{"formula": "Mg5Zr7", "sg": "Cm", "xc": "DFT-r2SCAN", "density of states at the Fermi level [per eV per atom]": 0.72}
{"formula": "tetragonal CaLa₂Rh₄As₃", "sg": "#115", "xc": "DFT-r2SCAN", "density of states at the Fermi level [per eV per atom]": 0.28}
{"formula": "CaMgGa4", "sg": "P-6m2", "xc": "DFT-r2SCAN", "density of states at the Fermi level [per eV per atom]": 0.20}
{"formula": "orthorhombic Mg₂Pd₅Bi", "sg": "#55", "xc": "DFT-r2SCAN", "density of states at the Fermi level [per eV per atom]": 0.39}
{"formula": "triclinic Ag₄Au₇Zn", "sg": "#2", "xc": "DFT-r2SCAN", "density of states at the Fermi level [per eV per atom]": 0.27}
{"formula": "LiCeNi4", "sg": "F-43m", "xc": "DFT-r2SCAN", "density of states at the Fermi level [per eV per atom]": 1.26}
{"formula": "L12 Mn₃Rh", "xc": "DFT-r2SCAN", "density of states at the Fermi level [per eV per atom]": 0.36}
{"formula": "hexagonal HfTiInC", "sg": "#186", "xc": "DFT-r2SCAN", "density of states at the Fermi level [per eV per atom]": 0.26}